Relaxed structures from a DFT study of interstitial C near the interface of Al2O3 on 4H-SiC(0001)

They can include metastable forms and reference structures, such as a clean host or a free molecule. Learned potentials proposed many of the starting structures, and made any amorphous part.

A periodic cell (Al50C76H4O81Si75, charge +1, net moment 1 μB), relaxed in r2SCAN:
286
Lattice="11.0974 0 0 -0.4268 11.0892 0 0.2194 0.2714 24.2736" pbc="T T T"
C 8.156 0.785 0.129
C 10.306 3.068 0.227
C 7.294 3.736 0.217
C 4.259 4.428 0.182
C 6.467 6.645 0.228
C 0.418 8.194 0.216
C 5.566 9.618 0.186
C 0.036 0.077 0.301
C 5.153 1.506 0.322
C 3.411 7.502 0.283
C 8.656 8.899 0.264
C 2.567 10.464 0.293
C 2.188 2.325 0.392
C 1.273 5.224 0.385
C 9.44 5.967 0.431
Si 6.464 0.255 0.811
Si 8.586 2.51 0.796
Si 5.587 3.26 0.846
Si 4.72 6.179 0.77
Si 6.871 8.389 0.797
Si 0.435 1.828 0.894
Si 7.711 5.438 0.908
Si 1.685 7.004 0.873
Si 3.904 9.197 0.907
Si 0.852 9.885 0.891
Si 8.978 10.67 0.86
Si 3.47 1.061 0.99
Si 2.616 4.045 1.013
Si 9.894 7.687 0.995
Si 10.685 4.729 1.057
C 6.45 0.29 2.733
C 8.581 2.514 2.732
C 4.718 6.219 2.713
C 6.888 8.431 2.721
C 3.454 1.052 2.834
C 0.471 1.796 2.788
C 5.584 3.263 2.755
C 7.714 5.464 2.796
C 1.733 6.96 2.782
C 9.863 7.699 2.85
C 3.872 9.197 2.783
C 0.895 9.918 2.784
C 9.003 10.659 2.761
C 2.6 4.019 2.858
C 10.699 4.734 2.889
Si 1.738 0.552 3.423
Si 9.849 1.295 3.4
Si 6.874 2.023 3.369
Si 3.896 2.783 3.441
Si 8.978 4.228 3.438
Si 6 4.99 3.393
Si 3.031 5.754 3.422
Si 8.142 7.197 3.413
Si 5.168 7.941 3.364
Si 2.168 8.685 3.415
Si 10.28 9.434 3.423
Si 7.297 10.155 3.383
Si 4.326 10.905 3.418
Si 0.892 3.505 3.467
Si 0.043 6.472 3.466
C 1.745 0.554 5.314
C 9.854 1.298 5.305
C 6.867 2.03 5.282
C 3.889 2.776 5.326
C 0.898 3.508 5.344
C 8.991 4.243 5.328
C 6.006 4.995 5.297
C 3.032 5.741 5.319
C 0.043 6.47 5.344
C 8.143 7.208 5.31
C 5.162 7.947 5.281
C 2.172 8.686 5.31
C 10.282 9.438 5.314
C 7.294 10.159 5.29
C 4.311 10.906 5.308
Si 6.445 0.307 5.918
Si 3.455 1.049 5.932
Si 0.466 1.782 5.942
Si 8.564 2.52 5.933
Si 5.6 3.27 5.927
Si 2.608 4.01 5.944
Si 10.706 4.74 5.95
Si 7.714 5.485 5.931
Si 4.739 6.23 5.933
Si 1.751 6.964 5.948
Si 9.852 7.709 5.934
Si 6.864 8.439 5.926
Si 3.881 9.179 5.923
Si 0.895 9.919 5.936
Si 8.996 10.663 5.927
C 6.436 0.308 7.809
C 3.455 1.055 7.82
C 0.471 1.781 7.828
C 8.56 2.523 7.827
C 5.604 3.279 7.822
C 2.61 4.009 7.833
C 10.71 4.74 7.834
C 7.728 5.494 7.821
C 4.743 6.232 7.833
C 1.752 6.958 7.833
C 9.856 7.713 7.817
C 6.861 8.442 7.828
C 3.873 9.183 7.823
C 0.897 9.915 7.823
C 8.994 10.666 7.821
Si 5.165 1.552 8.436
Si 10.273 3.004 8.439
Si 9.435 5.99 8.447
Si 8.573 8.94 8.446
Si 5.576 9.678 8.445
Si 10.712 11.142 8.444
Si 8.129 0.797 8.454
Si 2.181 2.285 8.457
Si 7.307 3.784 8.466
Si 4.319 4.504 8.453
Si 1.326 5.232 8.46
Si 6.454 6.711 8.471
Si 3.455 7.458 8.461
Si 0.47 8.187 8.452
Si 2.597 10.427 8.456
C 5.164 1.572 10.315
C 10.259 2.988 10.317
C 9.459 6.003 10.322
C 0.479 8.179 10.346
C 8.573 8.944 10.349
C 10.71 11.129 10.333
C 8.104 0.791 10.365
C 2.182 2.295 10.377
C 7.32 3.812 10.393
C 4.321 4.501 10.354
C 1.328 5.218 10.364
C 6.468 6.705 10.395
C 3.445 7.454 10.363
C 5.551 9.682 10.352
C 2.591 10.446 10.367
Si 0.458 1.774 10.918
Si 8.549 2.515 10.918
Si 5.618 3.286 10.937
Si 10.7 4.721 10.927
Si 6.855 8.46 10.909
Si 8.988 10.673 10.938
Si 6.381 0.314 10.993
Si 3.474 1.088 10.977
Si 2.614 4.018 10.964
Si 4.742 6.228 10.972
Si 1.74 6.931 10.976
Si 9.87 7.714 10.959
Si 3.841 9.18 10.956
Si 0.889 9.899 10.959
Si 7.809 5.542 11.059
H 0.456 1.731 12.399
O 10.623 4.623 12.508
H 4.709 6.21 12.462
O 6.133 0.322 12.622
O 8.438 2.474 12.593
O 5.624 3.231 12.614
O 2.766 4.042 12.648
O 1.813 6.889 12.642
O 9.825 7.849 12.618
O 3.7 9.274 12.612
O 0.853 9.711 12.608
O 9.072 10.739 12.58
O 3.621 1.192 12.663
O 8.096 5.666 12.706
C 6.724 8.725 12.797
Al 4.188 10.849 13.489
Al 4.024 2.951 13.573
Al 9.355 4.176 13.645
O 6.088 8.239 13.668
Al 2.016 8.508 13.686
Al 10.192 9.47 13.682
Al 9.56 1.107 13.775
Al 6.904 2.416 13.797
Al 2.509 5.448 13.948
Al 8.804 6.96 13.93
O 10.291 2.705 14.215
O 10.447 11.157 14.447
O 7.946 1.058 14.62
O 7.772 3.827 14.646
O 2.713 10.167 14.616
O 5.166 2.045 14.67
O 9.865 5.667 14.749
O 2.852 7.105 14.743
O 8.864 8.692 14.657
O 3.905 4.427 14.752
O 0.498 8.83 14.795
O 2.014 1.68 14.915
Al 1.069 11.05 14.91
O 1.222 4.573 15
Al 0.706 2.819 15.1
O 5.095 10.577 15.181
O 7.6 6.745 15.329
Al 6.672 11.213 15.8
Al 7.625 5.085 15.877
Al 0.081 5.572 15.972
Al 3.806 9.641 16.105
Al 4.729 1.363 16.236
Al 8.11 8.35 16.245
Al 4.366 4.389 16.447
Al 2.825 7.188 16.503
O 0.957 6.929 16.642
Al 0.353 8.648 16.63
O 0.552 10.68 16.65
O 10.947 2.399 16.661
O 6.187 4.368 16.815
O 4.523 8.023 16.838
O 6.383 1.379 16.924
O 2.302 8.906 16.874
O 7.36 9.998 16.863
O 4.038 2.767 17.142
O 3.435 11.147 17.061
O 8.965 5.096 17.151
O 9.674 8.419 17.192
O 3.226 5.551 17.282
Al 0.201 0.951 17.592
O 0.317 4.738 17.631
O 7.276 7.422 17.736
Al 6.8 2.891 17.788
Al 10.036 3.578 17.761
Al 1.894 10.455 17.892
O 8.504 2.691 18.116
Al 5.617 7.792 18.23
Al 8.698 6.485 18.306
O 1.81 1.106 18.405
Al 1.849 5.181 18.426
O 9.596 11.242 18.536
Al 3.257 2.107 18.584
O 0.566 9.079 18.634
Al 7.139 10.321 18.678
O 5.545 9.505 18.88
Al 9.891 9.051 19.018
O 10.619 2.622 19.24
O 2.358 3.562 19.195
Al 9.124 1.484 19.418
O 6.118 3.469 19.397
O 9.841 7.217 19.427
O 2.682 10.014 19.379
O 7.366 0.825 19.527
O 4.586 1.2 19.492
O 5.359 6.466 19.527
O 8.17 9.277 19.611
O 8.163 5.463 19.677
O 1.678 6.447 19.69
Al 4.304 10.478 19.683
Al 1.775 8.419 19.845
Al 6.492 5.135 19.943
Al 1.001 2.836 20.119
Al 5.854 2.074 20.513
O 3.383 8.135 20.603
Al 9.43 6.26 20.913
O 10.186 9.703 20.939
O 1.495 1.366 21.05
Al 4.419 6.894 21.076
O 9.599 1.17 21.211
O 0.673 4.183 21.19
Al 1.496 5.817 21.439
Al 8.5 9.173 21.412
O 4.508 10.334 21.446
Al 11.132 0.262 21.498
O 1.353 9.073 21.53
O 4.386 2.561 21.627
O 3.409 5.474 21.607
O 11.008 6.832 21.746
O 8.272 7.374 21.685
O 7.177 2.333 21.804
O 6.469 5.155 21.771
O 5.726 7.882 21.864
O 9.242 4.675 22.005
Al 3.014 9.335 22.044
O 7.261 10.357 21.967
Al 2.947 1.438 22.147
Al 8.243 0.939 22.392
Al 7.651 3.953 22.527
Al -0.014 8.505 22.546
Al 5.744 9.6 22.496
Al 3.899 4.07 22.635
Al 6.884 6.786 22.575
Al 10.837 4.197 22.739
O 2.737 10.957 23.04
O 0.371 0.344 23.149
O 3.51 8.039 23.126
O 9.349 9.125 23.117
O 2.569 2.82 23.189
O 1.224 5.251 23.227
H 5.346 1.767 23.502
H 9.711 6.285 23.616

A periodic cell (Al50C76H4O81Si75, charge -1, net moment 1 μB), relaxed in r2SCAN:
286
Lattice="11.0974 0 0 -0.4268 11.0892 0 0.2194 0.2714 24.2736" pbc="T T T"
C 8.18 0.778 0.122
C 10.326 3.059 0.223
C 7.316 3.725 0.224
C 4.282 4.418 0.172
C 6.488 6.635 0.227
C 0.43 8.188 0.202
C 5.588 9.611 0.177
C 0.052 0.069 0.299
C 5.174 1.498 0.309
C 3.43 7.491 0.258
C 8.667 8.889 0.276
C 2.584 10.455 0.272
C 2.213 2.316 0.371
C 1.291 5.217 0.372
C 9.458 5.96 0.426
Si 6.485 0.247 0.799
Si 8.607 2.5 0.795
Si 5.607 3.252 0.84
Si 4.74 6.17 0.759
Si 6.887 8.38 0.798
Si 0.458 1.82 0.881
Si 7.731 5.43 0.906
Si 1.701 6.999 0.854
Si 3.922 9.187 0.886
Si 0.87 9.874 0.878
Si 8.996 10.661 0.86
Si 3.489 1.051 0.973
Si 2.637 4.037 0.996
Si 10.704 4.722 1.049
Si 9.912 7.679 0.989
C 6.468 0.282 2.719
C 8.599 2.506 2.724
C 5.601 3.255 2.745
C 4.734 6.21 2.7
C 6.902 8.421 2.716
C 3.471 1.041 2.816
C 0.49 1.788 2.774
C 2.617 4.01 2.84
C 7.731 5.457 2.791
C 1.75 6.952 2.766
C 9.881 7.688 2.842
C 3.888 9.185 2.764
C 0.912 9.907 2.77
C 9.019 10.65 2.755
C 10.716 4.726 2.879
Si 1.754 0.541 3.41
Si 9.866 1.287 3.39
Si 6.89 2.014 3.362
Si 3.912 2.775 3.427
Si 8.995 4.221 3.432
Si 6.016 4.983 3.388
Si 3.046 5.746 3.411
Si 8.159 7.189 3.41
Si 5.183 7.931 3.357
Si 2.186 8.675 3.405
Si 10.297 9.424 3.414
Si 7.312 10.146 3.376
Si 4.342 10.892 3.403
Si 0.91 3.497 3.455
Si 0.062 6.464 3.459
C 1.758 0.542 5.295
C 9.866 1.29 5.285
C 6.88 2.021 5.268
C 3.903 2.768 5.304
C 0.912 3.501 5.326
C 9.006 4.236 5.314
C 6.018 4.989 5.287
C 3.046 5.734 5.304
C 0.062 6.463 5.335
C 8.16 7.2 5.302
C 5.178 7.935 5.268
C 2.19 8.675 5.298
C 10.297 9.426 5.297
C 7.307 10.15 5.273
C 4.326 10.892 5.287
Si 6.458 0.295 5.907
Si 3.471 1.038 5.91
Si 0.478 1.773 5.922
Si 8.578 2.513 5.922
Si 5.611 3.263 5.919
Si 2.624 4.004 5.932
Si 10.72 4.734 5.942
Si 7.728 5.478 5.928
Si 4.749 6.221 5.935
Si 9.87 7.701 5.933
Si 6.878 8.431 5.922
Si 3.902 9.165 5.921
Si 0.907 9.903 5.925
Si 9.009 10.652 5.911
Si 1.77 6.956 5.951
C 6.448 0.296 7.787
C 3.469 1.044 7.781
C 0.478 1.773 7.793
C 8.572 2.518 7.805
C 5.612 3.272 7.803
C 2.623 4.001 7.809
C 10.72 4.736 7.817
C 7.738 5.487 7.807
C 4.749 6.224 7.829
C 1.771 6.947 7.834
C 9.873 7.705 7.81
C 6.875 8.434 7.81
C 3.897 9.17 7.812
C 0.906 9.894 7.803
C 9.005 10.654 7.789
Si 8.142 0.787 8.427
Si 5.179 1.543 8.418
Si 2.189 2.273 8.417
Si 10.286 3.002 8.422
Si 9.443 5.988 8.45
Si 8.583 8.93 8.443
Si 2.611 10.413 8.419
Si 10.72 11.132 8.413
Si 7.312 3.778 8.46
Si 4.329 4.493 8.46
Si 1.336 5.218 8.457
Si 6.462 6.707 8.469
Si 3.47 7.454 8.489
Si 0.486 8.163 8.472
Si 5.603 9.668 8.461
C 8.122 0.786 10.313
C 5.173 1.557 10.28
C 2.185 2.272 10.302
C 10.273 2.991 10.296
C 1.334 5.188 10.339
C 9.463 6.011 10.319
C 8.581 8.941 10.32
C 2.6 10.435 10.291
C 10.716 11.122 10.286
C 7.321 3.8 10.368
C 4.323 4.488 10.359
C 6.473 6.705 10.354
C 3.467 7.467 10.403
C 0.505 8.146 10.38
C 5.6 9.675 10.367
Si 3.474 1.069 10.9
Si 0.472 1.764 10.875
Si 8.559 2.506 10.871
Si 2.614 3.971 10.941
Si 10.7 4.73 10.93
Si 0.907 9.9 10.895
Si 8.996 10.664 10.899
Si 6.408 0.324 10.98
Si 5.617 3.263 10.979
Si 7.795 5.54 11.038
Si 4.769 6.222 10.982
Si 1.78 6.864 11.049
Si 9.87 7.732 10.986
Si 6.878 8.43 11.002
Si 3.882 9.232 10.957
H 0.488 1.727 12.352
O 8.453 2.414 12.527
O 10.576 4.676 12.509
H 4.774 6.178 12.467
O 0.871 9.807 12.54
O 9.078 10.766 12.537
O 6.227 0.46 12.612
O 3.545 1.165 12.551
O 5.655 3.17 12.61
O 2.668 3.882 12.611
O 9.755 7.942 12.64
O 6.924 8.296 12.6
O 3.747 9.544 12.563
O 8.041 5.702 12.678
O 1.894 6.619 12.668
Al 9.302 4.226 13.637
Al 8.126 7.47 13.583
Al 2.099 8.967 13.63
Al 4.278 11.052 13.573
Al 9.513 1.147 13.715
Al 6.898 2.353 13.65
Al 10.13 9.552 13.705
Al 3.532 2.606 13.754
Al 2.532 5.276 13.854
O 10.235 2.722 14.149
O 10.855 0.181 14.423
O 7.931 1.057 14.59
O 4.894 1.663 14.583
O 7.698 3.792 14.554
O 8.694 8.954 14.637
O 2.692 10.493 14.602
O 1.995 1.839 14.699
C 3.313 7.952 14.669
O 3.786 4.105 14.762
O 0.493 9.055 14.774
O 1.196 4.572 14.924
O 3.395 6.543 14.852
Al 1.032 11.158 14.907
Al 0.615 2.88 15.027
O 9.716 5.324 15.035
O 5.213 10.406 15.173
O 7.593 6.864 15.253
Al 7.861 5.152 15.711
Al 6.717 11.157 15.771
Al 0.123 5.559 15.921
Al 3.84 9.426 15.963
Al 8.163 8.4 16.247
Al 4.764 1.256 16.289
Al 4.376 4.354 16.388
O 1.04 6.948 16.415
Al 2.941 7.156 16.53
O 10.997 2.438 16.638
Al 0.446 8.668 16.565
O 6.195 4.389 16.717
O 0.629 10.805 16.657
O 6.439 1.4 16.859
O 7.418 10.031 16.931
O 2.281 8.905 16.971
O 4.093 2.711 17.145
O 4.513 7.924 17.118
O 9.759 8.472 17.123
O 3.563 11.01 17.101
O 8.829 5.039 17.291
O 3.225 5.468 17.316
Al 0.264 1.017 17.63
O 0.307 4.807 17.624
Al 6.853 2.969 17.655
Al 10.035 3.608 17.728
O 7.333 7.453 17.77
Al 1.983 10.474 17.875
O 8.538 2.645 18.087
O 1.887 1.153 18.427
Al 1.871 5.16 18.432
Al 8.637 6.418 18.368
Al 5.685 7.77 18.356
Al 3.331 2.142 18.614
O 9.668 11.271 18.559
O 0.572 9.079 18.666
Al 7.173 10.332 18.707
Al 9.918 9.007 18.941
O 5.626 9.493 18.989
O 10.666 2.639 19.204
O 2.397 3.574 19.229
O 6.179 3.45 19.349
Al 9.165 1.496 19.396
O 9.828 7.194 19.403
O 2.661 10.073 19.45
O 4.64 1.188 19.496
O 7.399 0.836 19.574
O 5.417 6.434 19.614
O 8.252 9.313 19.623
O 1.692 6.442 19.692
Al 4.318 10.462 19.661
O 8.165 5.446 19.782
Al 1.812 8.427 19.814
Al 6.499 5.078 19.985
Al 1.037 2.824 20.112
Al 5.973 2.025 20.437
O 3.446 8.145 20.549
Al 9.445 6.259 20.923
O 10.243 9.685 21.025
O 1.524 1.365 21.062
Al 4.433 6.896 21.106
O 9.643 1.187 21.202
O 0.685 4.17 21.186
Al 1.5 5.816 21.427
Al 8.542 9.177 21.418
O 4.536 10.34 21.448
Al 11.165 0.266 21.493
O 1.404 8.994 21.531
O 4.444 2.56 21.604
O 3.42 5.473 21.619
O 11.007 6.82 21.744
O 8.29 7.38 21.689
O 7.225 2.334 21.803
O 6.471 5.127 21.817
O 5.751 7.886 21.884
O 9.261 4.67 22.032
Al 3.052 9.329 22.006
O 7.299 10.362 21.967
Al 3.015 1.434 22.112
Al 8.288 0.943 22.379
Al 7.675 3.942 22.54
Al -0.007 8.52 22.513
Al 5.778 9.608 22.483
Al 3.946 4.058 22.612
Al 6.906 6.78 22.574
Al 10.857 4.184 22.733
O 2.747 10.949 23.021
O 3.53 8.02 23.097
O 9.349 9.107 23.14
O 0.367 0.334 23.151
O 2.615 2.806 23.17
O 1.233 5.243 23.219
H 5.372 1.765 23.488
H 9.731 6.28 23.613

A periodic cell (Al50C76H4O81Si75, charge -2), relaxed in r2SCAN:
286
Lattice="11.0974 0 0 -0.4268 11.0892 0 0.2194 0.2714 24.2736" pbc="T T T"
C 8.178 0.779 0.129
C 10.332 3.065 0.224
C 7.327 3.731 0.224
C 4.289 4.424 0.171
C 6.482 6.644 0.211
C 0.438 8.203 0.184
C 5.577 9.614 0.171
C 0.061 0.073 0.28
C 5.179 1.51 0.31
C 3.43 7.515 0.301
C 8.665 8.899 0.275
C 2.599 10.472 0.274
C 2.218 2.325 0.363
C 1.292 5.23 0.375
C 9.463 5.971 0.416
Si 6.484 0.25 0.79
Si 8.612 2.505 0.789
Si 5.616 3.262 0.833
Si 4.74 6.18 0.753
Si 6.883 8.388 0.78
Si 9.002 10.669 0.846
Si 0.463 1.825 0.868
Si 7.732 5.442 0.886
Si 1.7 7.014 0.855
Si 3.923 9.206 0.906
Si 0.88 9.887 0.862
Si 3.496 1.066 0.971
Si 2.642 4.047 0.983
Si 10.706 4.732 1.041
Si 9.918 7.692 0.969
C 6.47 0.296 2.714
C 8.605 2.518 2.72
C 5.605 3.268 2.741
C 4.737 6.224 2.696
C 6.904 8.436 2.703
C 9.03 10.666 2.745
C 3.477 1.06 2.816
C 0.497 1.8 2.766
C 2.621 4.023 2.833
C 7.734 5.471 2.774
C 1.75 6.968 2.765
C 9.887 7.704 2.827
C 3.894 9.209 2.778
C 0.922 9.924 2.76
C 10.719 4.739 2.872
Si 6.895 2.029 3.35
Si 5.185 7.948 3.346
Si 1.762 0.557 3.404
Si 9.875 1.302 3.38
Si 3.916 2.79 3.423
Si 0.914 3.511 3.443
Si 8.998 4.236 3.416
Si 6.02 4.997 3.372
Si 3.048 5.76 3.397
Si 0.062 6.478 3.445
Si 8.163 7.204 3.385
Si 2.189 8.692 3.398
Si 10.307 9.44 3.399
Si 7.32 10.163 3.357
Si 4.347 10.914 3.404
C 1.765 0.563 5.292
C 9.875 1.311 5.276
C 6.887 2.043 5.255
C 3.904 2.785 5.307
C 0.916 3.517 5.317
C 9.009 4.257 5.299
C 6.022 5.004 5.27
C 3.046 5.75 5.288
C 0.06 6.479 5.317
C 8.162 7.217 5.274
C 5.177 7.957 5.255
C 2.19 8.694 5.289
C 10.307 9.446 5.287
C 7.315 10.173 5.255
C 4.33 10.918 5.287
Si 6.465 0.32 5.89
Si 3.474 1.055 5.923
Si 0.484 1.792 5.92
Si 8.585 2.536 5.906
Si 5.616 3.28 5.908
Si 2.624 4.024 5.925
Si 10.724 4.751 5.928
Si 7.729 5.496 5.905
Si 4.751 6.238 5.905
Si 1.766 6.972 5.928
Si 9.869 7.718 5.905
Si 6.883 8.451 5.885
Si 3.897 9.191 5.907
Si 0.918 9.929 5.921
Si 9.02 10.674 5.895
C 6.459 0.326 7.764
C 3.471 1.061 7.805
C 0.486 1.796 7.794
C 8.582 2.547 7.786
C 5.617 3.288 7.793
C 2.622 4.029 7.802
C 10.723 4.756 7.804
C 7.734 5.509 7.784
C 4.749 6.242 7.789
C 1.761 6.968 7.803
C 9.866 7.725 7.776
C 6.879 8.459 7.761
C 3.89 9.198 7.796
C 0.921 9.927 7.803
C 9.019 10.68 7.773
Si 8.158 0.82 8.402
Si 5.185 1.56 8.421
Si 2.196 2.305 8.431
Si 10.293 3.024 8.42
Si 7.319 3.799 8.443
Si 4.333 4.515 8.435
Si 9.441 6.005 8.42
Si 6.454 6.741 8.417
Si 3.465 7.471 8.434
Si 0.476 8.199 8.424
Si 8.581 8.957 8.401
Si 5.605 9.691 8.399
Si 10.735 11.154 8.42
Si 1.332 5.245 8.452
Si 2.618 10.435 8.476
C 8.149 0.826 10.276
C 5.194 1.572 10.291
C 2.199 2.324 10.305
C 10.283 3.014 10.294
C 4.338 4.511 10.329
C 9.444 6.022 10.284
C 6.448 6.757 10.297
C 3.449 7.471 10.312
C 0.468 8.186 10.296
C 8.572 8.969 10.28
C 5.603 9.696 10.267
C 10.74 11.142 10.297
C 7.332 3.83 10.355
C 1.32 5.236 10.355
C 2.616 10.448 10.409
Si 6.446 0.324 10.905
Si 0.498 1.793 10.879
Si 8.574 2.537 10.893
Si 5.64 3.284 10.929
Si 10.674 4.752 10.934
Si 4.749 6.254 10.926
Si 1.742 6.963 10.942
Si 9.849 7.737 10.914
Si 6.866 8.475 10.897
Si 3.917 9.187 10.946
Si 9.009 10.697 10.877
Si 3.488 1.132 11.003
Si 2.624 4.036 10.957
Si 7.758 5.594 10.993
Si 0.895 9.886 10.961
H 0.536 1.748 12.348
H 4.751 6.242 12.412
O 6.426 0.232 12.536
O 8.491 2.458 12.55
O 10.481 4.685 12.512
O 4.121 9.117 12.55
O 9.062 10.75 12.506
O 3.524 1.453 12.576
O 5.681 3.195 12.587
O 2.783 4.1 12.621
O 7.834 5.892 12.586
O 1.772 6.94 12.579
O 9.678 7.896 12.553
O 6.821 8.498 12.578
O 0.769 9.602 12.576
Al 5.613 9.739 13.328
Al 8.11 7.454 13.54
Al 4.092 2.842 13.552
Al 9.436 3.952 13.71
Al 10.163 9.395 13.653
Al 9.614 0.981 13.773
Al 6.935 2.339 13.793
Al 1.774 8.345 13.776
Al 2.576 5.299 14.015
O 10.431 2.526 14.123
O 10.549 11.055 14.355
O 7.78 3.775 14.544
O 8.645 8.972 14.527
O 2.47 9.891 14.527
O 8.05 1.086 14.648
O 5.272 1.955 14.652
O 3.976 4.325 14.736
O 0.241 8.482 14.75
O 2.724 6.951 14.755
Al 1.15 11.07 14.873
O 2.073 1.662 14.963
O 1.286 4.468 15.012
Al 0.738 2.743 15.143
O 9.835 5.041 15.102
O 7.827 6.751 15.181
C 5.558 9.879 15.264
Al 8.024 5.095 15.722
O 6.325 8.747 15.932
Al 3.685 9.547 15.863
Al 6.837 11.248 15.918
Al 0.157 5.407 16.037
Al 4.785 1.331 16.216
Al 8.116 8.437 16.15
Al 4.459 4.352 16.44
Al 2.707 7.084 16.531
Al 0.295 8.561 16.564
O 0.516 10.639 16.59
O 10.932 2.32 16.684
O 0.886 6.825 16.718
O 6.262 4.362 16.753
O 2.149 8.842 16.771
O 3.371 11.093 16.836
O 4.233 7.864 16.904
O 6.398 1.412 16.965
O 4.065 2.726 17.123
O 9.676 8.479 17.138
O 7.798 10.408 17.102
O 3.18 5.413 17.226
O 8.907 5.021 17.346
Al 5.778 8.156 17.533
Al 0.238 0.867 17.591
Al 6.87 2.955 17.719
O 0.375 4.607 17.671
O 7.344 7.413 17.711
Al 10.038 3.533 17.797
Al 1.909 10.373 17.78
O 8.545 2.578 18.122
O 1.863 1.032 18.368
Al 1.904 5.089 18.438
Al 8.61 6.429 18.381
Al 3.29 2.057 18.55
O 0.554 9.062 18.668
O 5.613 9.587 18.684
Al 7.208 10.397 18.741
O 9.792 11.242 18.762
Al 9.874 9.04 18.955
O 2.409 3.489 19.227
O 2.778 9.871 19.216
O 10.611 2.675 19.33
O 6.208 3.391 19.382
O 9.802 7.213 19.415
O 4.607 1.138 19.46
Al 9.193 1.486 19.482
O 5.282 6.193 19.587
Al 4.35 10.423 19.575
O 7.399 0.834 19.687
O 1.7 6.382 19.668
O 8.195 9.3 19.663
O 8.149 5.453 19.803
Al 1.788 8.404 19.809
Al 6.477 5.045 19.982
Al 1.034 2.817 20.137
Al 5.968 1.98 20.447
O 3.305 8.05 20.69
Al 9.445 6.269 20.921
Al 4.429 6.816 20.947
O 1.545 1.338 21.04
O 10.201 9.636 21.032
O 0.73 4.163 21.215
O 9.65 1.145 21.277
Al 1.538 5.81 21.424
Al 8.505 9.149 21.436
O 4.53 10.265 21.357
O 1.377 9.206 21.492
Al 10.761 11.302 21.466
O 4.456 2.522 21.605
O 3.399 5.455 21.655
O -0.038 6.867 21.712
O 8.293 7.359 21.741
O 7.221 2.315 21.843
O 6.486 5.078 21.843
O 5.706 7.828 21.834
O 9.29 4.671 22.035
Al 3.041 9.319 22.018
O 7.259 10.322 22.004
Al 3.016 1.429 22.108
Al 8.261 0.908 22.391
Al 7.7 3.926 22.535
Al 6.864 6.743 22.546
Al -0.002 8.567 22.473
Al 5.73 9.542 22.466
Al 3.975 4.049 22.597
Al 10.875 4.181 22.733
O 2.835 10.966 23.031
O 0.447 0.32 23.133
O 9.35 9.138 23.148
O 2.624 2.808 23.164
O 1.211 5.268 23.232
O 3.548 8.117 23.174
H 5.372 1.777 23.49
H 9.739 6.29 23.603
